Calculated properties

## gaseous Pd(O2CH)2, name: bis(formato)palladium
CCSD(T)//ωB97X-D3(BJ) results
remark: not checked against measurements
vertical ionization energy: 10.20 eV
adiabatic ionization energy: 10.12 eV
vertical electron affinity: 1.35 eV
adiabatic electron affinity: 2.40 eV
anion vertical detachment energy: 3.78 eV

## gaseous Zr(NHtBu)(OMe)3, name: (tert-butylamido)trimethoxozirconium
B2GP-PLYP-D3(BJ)//ωB97X-D3(BJ) results
remark: not checked against measurements
vertical ionization energy: 7.98 eV
adiabatic ionization energy: 7.34 eV

## gaseous W(CO)5(thf), name: pentacarbonyl(tetrahydrofuran)tungsten
r2SCAN-D4//ωB97X-D3(BJ) results
remark: not checked against measurements
vertical ionization energy: 7.52 eV
adiabatic ionization energy: 7.40 eV
vertical electron affinity: 0.65 eV
adiabatic electron affinity (the anion is in loosely held pieces): 1.33 eV
anion vertical detachment energy (the anion is in loosely held pieces): 2.54 eV

## gaseous La(OEt)3, name: triethoxolanthanum
ωB97M-V//ωB97X-D3(BJ) results
remark: not checked against measurements
vertical ionization energy: 9.03 eV
adiabatic ionization energy: 8.07 eV
vertical electron affinity: 0.26 eV
adiabatic electron affinity: 0.35 eV
anion vertical detachment energy: 0.49 eV

## gaseous P(NHMe)3, name: tris(methylamino)phosphine
r2SCAN-D4//ωB97X-D3(BJ) results
remark: not checked against measurements
vertical ionization energy: 7.55 eV
adiabatic ionization energy: 6.79 eV

## gaseous Zr(SiMe3)(OMe)3, name: trimethoxo(trimethylsilyl)zirconium
B2GP-PLYP-D3(BJ)//ωB97X-D3(BJ) results
remark: not checked against measurements
vertical ionization energy: 7.37 eV
adiabatic ionization energy: 6.73 eV

## gaseous Zn(OSiMe3)2, name: bis(trimethylsiloxo)zinc
r2SCAN-D4//ωB97X-D3(BJ) results
remark: not checked against measurements; this method's vertical and adiabatic electronic energies are in an impossible order, so at least one is poor
vertical ionization energy: 8.62 eV
adiabatic ionization energy: 8.66 eV

## gaseous Hf(vinyl)(NMe2)3, name: tris(dimethylamido)(vinyl)hafnium
r2SCAN-D4//ωB97X-D3(BJ) results
remark: not checked against measurements
vertical ionization energy: 7.10 eV
adiabatic ionization energy: 6.78 eV

## gaseous Y(vinyl)3, name: trivinylyttrium
PBE0-D3(BJ)//ωB97X-D3(BJ) results
remark: not checked against measurements
vertical ionization energy: 8.40 eV
adiabatic ionization energy (the cation is rearranged): 4.82 eV
adiabatic electron affinity: 0.40 eV
anion vertical detachment energy: 0.81 eV

## gaseous NbO(OH)(OiPr)2, name: hydroxodiisopropoxooxoniobium
ωB97M-V//ωB97X-D3(BJ) results
remark: not checked against measurements
vertical ionization energy: 10.07 eV
adiabatic ionization energy: 9.32 eV
adiabatic electron affinity: 0.06 eV
anion vertical detachment energy: 1.16 eV

## gaseous Ta(vinyl)Cl4, name: tetrachloro(vinyl)tantalum
CCSD(T)//ωB97X-D3(BJ) results
remark: not checked against measurements
vertical ionization energy: 10.56 eV
adiabatic ionization energy (the cation is rearranged): 8.98 eV
vertical electron affinity: 1.98 eV
adiabatic electron affinity: 2.30 eV
anion vertical detachment energy: 2.51 eV

## gaseous Sc(vinyl)3, name: trivinylscandium
r2SCAN-D4//ωB97X-D3(BJ) results
remark: not checked against measurements
vertical ionization energy: 8.44 eV
adiabatic ionization energy (the cation is rearranged): 5.10 eV
adiabatic electron affinity (the anion is rearranged): 0.26 eV
anion vertical detachment energy (the anion is rearranged): 0.88 eV

## gaseous HfF4(AsH3), name: (arsine)tetrafluorohafnium
CCSD(T)//ωB97X-D3(BJ) results
remark: not checked against measurements
vertical ionization energy: 11.56 eV
adiabatic ionization energy (the cation is in loosely held pieces): 9.61 eV
adiabatic electron affinity: 0.28 eV
anion vertical detachment energy: 1.44 eV

## gaseous AlMe2(StBu), name: (tert-butanethiolato)dimethylaluminium
CCSD(T)//ωB97X-D3(BJ) results
remark: not checked against measurements
vertical ionization energy: 8.88 eV
adiabatic ionization energy: 8.37 eV
adiabatic electron affinity: 0.22 eV
anion vertical detachment energy: 1.18 eV

## gaseous Pd(OH)(Me-amd), name: (N,N'-dimethylacetamidinato)(hydroxo)palladium
B2GP-PLYP-D3(BJ)//ωB97X-D3(BJ) results
remark: not checked against measurements; spin-contaminated
vertical ionization energy: 8.17 eV

## gaseous TaF4(NH2), name: amidotetrafluorotantalum
CCSD(T)//ωB97X-D3(BJ) results
remark: not checked against measurements
vertical ionization energy: 11.39 eV
adiabatic ionization energy: 10.04 eV
vertical electron affinity: 0.21 eV
adiabatic electron affinity: 0.77 eV
anion vertical detachment energy: 1.38 eV

## gaseous Ti(SiMe3)(OMe)3, name: trimethoxo(trimethylsilyl)titanium
PBE0-D3(BJ)//ωB97X-D3(BJ) results
remark: not checked against measurements
vertical ionization energy: 7.38 eV
adiabatic ionization energy (the cation is rearranged): 5.42 eV
adiabatic electron affinity: 0.60 eV
anion vertical detachment energy: 1.43 eV

## gaseous Ni(CO)2(CNMe), name: dicarbonyl(methyl isocyanide)nickel
CCSD(T)//ωB97X-D3(BJ) results
remark: not checked against measurements; a large triples correction
vertical ionization energy: 7.72 eV
adiabatic ionization energy: 7.15 eV

## gaseous ScCl3(py), name: trichloro(pyridine)scandium
B2GP-PLYP-D3(BJ)//ωB97X-D3(BJ) results
remark: not checked against measurements
vertical ionization energy: 10.52 eV
adiabatic ionization energy: 9.73 eV
vertical electron affinity: 0.85 eV
adiabatic electron affinity: 1.35 eV
anion vertical detachment energy: 1.67 eV

## gaseous ScH(NEtMe)2, name: bis(ethylmethylamido)hydridoscandium
PBE0-D3(BJ)//ωB97X-D3(BJ) results
remark: not checked against measurements
vertical ionization energy: 7.46 eV
adiabatic ionization energy (the cation is rearranged): 7.00 eV
adiabatic electron affinity: 0.37 eV
anion vertical detachment energy: 0.58 eV

## gaseous ZnH(NHtBu), name: (tert-butylamido)hydridozinc
CCSD(T)//ωB97X-D3(BJ) results
remark: not checked against measurements
vertical ionization energy: 8.13 eV
adiabatic ionization energy: 7.94 eV

## gaseous SeMe(tBu), name: (tert-butyl)(methyl)selenium
B2GP-PLYP-D3(BJ)//ωB97X-D3(BJ) results
vertical ionization energy: 8.00 eV

## gaseous WCl2Br3, name: tribromodichlorotungsten
ωB97M-V//ωB97X-D3(BJ) results
remark: not checked against measurements; unsure, as CCSD(T) disagrees
vertical ionization energy: 8.77 eV

## gaseous Hf(allyl)(NMe2)3, name: (allyl)tris(dimethylamido)hafnium
ωB97M-V//ωB97X-D3(BJ) results
remark: not checked against measurements
vertical ionization energy: 7.27 eV
adiabatic ionization energy: 6.69 eV
adiabatic electron affinity: 0.10 eV
anion vertical detachment energy: 0.89 eV